Crystal; System; Functional; Remark; Result
the reaction cyclo[CCCH2CH2CCH(O)CH2CH2]* → cyclo[CCCH2CH2CH(O)CCHCH2]* + H* on Ir(211); -; r²SCAN+rVV10//rev-vdW-DF2; not checked against measurements; ΔEr (each adsorbed species calculated separately) -0.65 eV
reaction of adsorbed cyclo[C(CH(CH3)2)CHCHC(CH3)(O)CHCH] with adsorbed O to adsorbed cyclo[C(CH(CH3)2)CHCC(CH3)(O)CHCH] and OH on Ru(10-15); -; rev-vdW-DF2; not checked against measurements; ΔEr (each adsorbed species calculated separately) 0.26 eV
reaction Ni(iPr-dad)* → Ni* + iPr-dad* on Ni/Si-terminated NiSi(111); iPr-dad: 1,4-diisopropyl-1,4-diazabutadiene; r²SCAN+rVV10//rev-vdW-DF2; "this method puts whole depositions too far uphill; the surface itself rearranges"; ΔEr (each adsorbed species calculated separately) -0.65 eV
elementary step MoCl5* + H* → MoCl4* + HCl* on Mo(321); -; optB88-vdW//rev-vdW-DF2; this method puts whole depositions too far uphill; ΔEr (each adsorbed species calculated separately) 1.57 eV
the reaction CH3N(CH3)CHC* → N(CH3)2* + CHC* on Al/Ni-terminated NiAl(110); -; rev-vdW-DF2; not checked against measurements; ΔEr (each adsorbed species calculated separately) 0.55 eV
dissociation of adsorbed CH3CCH2 into CH3CCH* and H* on Al-terminated Al3Ti(110); -; optB88-vdW//rev-vdW-DF2; not checked against measurements; ΔEr (each adsorbed species calculated separately) -0.17 eV
amorphous Al2O3 with 7.2 OH per 100 Å² of surface; reaction HCOOH → CHO2* + H*, lateral cell area: 1.11 nm²; ωB97M-V//r²SCAN+rVV10; "not checked against measurements; one patch of a glass that a learned potential made; the slab has a lower form"; reaction energy to the adsorbed products, relative to the separated reactants -1.32 eV
the reaction Ta(N(CH3)2)(NH)* → Ta(NH)* + N(CH3)2* on N-terminated ε-TaN(10-11); -; optB88-vdW//rev-vdW-DF2; this method puts whole depositions too far uphill; ΔEr (each adsorbed species calculated separately) 0.12 eV
Si(111) whose top-layer Si atoms each carry one Br; etch step (*Si)3SiBr + H(g) → Si-H-Si, with the radical bridging the two atoms whose bond has parted (H• breaking the Si-Si back bond), lateral cell area of 1.15 nm²; rev-vdW-DF2//r²SCAN+rVV10; "not checked against measurements; its electronic state is in doubt"; reaction energy ΔEr from the isolated reactants to the product -0.72 eV
amorphous SiO2 with 4.1 OH per nm²; "reaction O-H* + HfCp(NMe2)3 → O-Hf(C5H5)(NMe2)2* + HNMe2 (HfCp(NMe2)3 = (cyclopentadienyl)tris(dimethylamido)hafnium) at a full inhibitor layer of 2,2,6,6-tetramethyl-3,5-heptanedione (enol) (bound by Hthd + OH* → C11H19O2* + H2O; 1.4 per nm²), less one molecule per cell,, 1.45 nm² cell"; rev-vdW-DF2//r²SCAN+rVV10; "not checked against measurements; one patch of a glass that a learned potential made; the slab has a lower form"; "reaction energy to the adsorbed products, relative to the separated reactants -1.54 eV; reaction energy to the fully separated products, referenced to the separated reactants -1.46 eV"
dissociation of adsorbed SiHN(CH3)2 into SiN(CH3)2* and H* on Si-terminated Mo3Si(110); -; optB88-vdW//rev-vdW-DF2; not checked against measurements; ΔEr (each adsorbed species calculated separately) 0.44 eV
clean W(110) surface; "reaction [C6H5N]H* + Hf(MeCp)2Me(OMe) → [C6H5N]Hf(MeCp)2(OMe)* + CH4 (Hf(MeCp)2Me(OMe) = methoxo(methyl)bis(methylcyclopentadienyl)hafnium) at a full inhibitor layer of aniline (bound by aniline → C6H6N* + ½ H2; 2.0 per nm²), lateral cell area: 1.48 nm²"; rev-vdW-DF2//r²SCAN+rVV10; not checked against measurements; "reaction energy to the adsorbed products, relative to the separated reactants -1.78 eV; reaction energy to the fully separated products, referenced to the separated reactants -1.55 eV"
surface reaction SiCl3I(a) → SiCl3(a) + I(a) on the Si termination of hexagonal MoSi2(10-11); -; r²SCAN+rVV10//rev-vdW-DF2; "not checked against measurements; the surface itself rearranges"; ΔEr (each adsorbed species calculated separately) -1.16 eV
NH2/NH-terminated amorphous Si3N4 (4.3 NH2/nm², 4.3 NH/nm²); "reaction N-H* + Ru(EtCp)2 → N-Ru(EtCp)* + EtCpH (Ru(EtCp)2 = bis(ethylcyclopentadienyl)ruthenium) at a full inhibitor layer of trichloro(propyl)silane (bound by Si(nPr)Cl3 + H* → SiC3H7Cl2* + HCl; 2.6 per nm²), lateral cell area: 1.16 nm²"; r²SCAN+rVV10; "not checked against measurements; its edge-sharing tetrahedra may be unusually reactive; one patch of a glass that a learned potential made; the slab has a lower form"; "reaction energy to the adsorbed products, relative to the separated reactants 2.15 eV; reaction energy to the fully separated products, referenced to the separated reactants 2.32 eV"
the reaction N2H4* → 2 NH2* on Rh(111) precovered with 1.3 acac per nm²; 1.57 nm² cell, acac: acetylacetonate; r²SCAN+rVV10//rev-vdW-DF2; "not checked against measurements; the slab's lower magnetic state isn't used"; ΔEr (each adsorbed species calculated separately) -1.23 eV
reaction Ni(dmap)2* → Ni(dmap)* + dmap* on Si-terminated NiSi2(111); dmap: 1-dimethylamino-2-propoxide; RPBE//rev-vdW-DF2; this method puts whole depositions too far uphill; ΔEr (each adsorbed species calculated separately) -3.08 eV
surface reaction Si3H8_ads + F_ads → SiH3SiH2SiH2_ads + HF_ads on Ru/Si-terminated CsCl-structure RuSi(110); -; r²SCAN+rVV10//rev-vdW-DF2; "not checked against measurements; an adsorbate has partly split"; ΔEr (each adsorbed species calculated separately) 1.13 eV
bare Cu(111); "reaction [C4H9S]* + Ru(tmm)(CO)3 → [C4H9S]Ru(tmm)(CO)2* + CO (Ru(tmm)(CO)3 = tricarbonyl(trimethylenemethane)ruthenium) at a full inhibitor layer of butanethiol (bound by BuSH → C4H9S* + ½ H2; 6.1 per nm²), less one molecule per cell,, 1.48 nm² cell"; rev-vdW-DF2//r²SCAN+rVV10; not checked against measurements; "reaction energy to the adsorbed products, relative to the separated reactants 1.71 eV; reaction energy to the fully separated products, referenced to the separated reactants 2.13 eV"
C2H5* decomposition to CH3* + CH2* on an Si-terminated PtSi(011) slab with axes labelled so that b < a < c; -; rev-vdW-DF2; not checked against measurements; ΔEr (each adsorbed species calculated separately) 0.33 eV
the reaction Cu(iPr-amd)* + H* → Cu* + HiPr-amd* on Al-terminated θ-CuAl2(001); HiPr-amd: N,N'-diisopropylacetamidine, iPr-amd: N,N'-diisopropylacetamidinate; RPBE//rev-vdW-DF2; "this method puts whole depositions too far uphill; the surface itself rearranges"; ΔEr (each adsorbed species calculated separately) 0.60 eV